Computed values

Calculations on the trigonal barium tetragermanate (11-21) surface (P321, trigonal) with DFT (r2SCAN) yield a specific surface energy of 0.91 J/m².
Calculations on the (001) surface of Lu6Te2S (P21/c) with DFT (r2SCAN) yield a specific surface energy of 0.94 J/m².
With DFT (r2SCAN), we obtain for LaPtBr (P-3m1) a net magnetization of 0.00 μ_B/atom.
With BSE on r2SCAN, we obtain for ZnHPO4·H2O (P-1) (element: O, site: O2) an E_CBM − E_peak for the first O K-edge XANES peak (BSE) of -0.4 eV and an O K-edge linear dichroism of 3.44 Mb.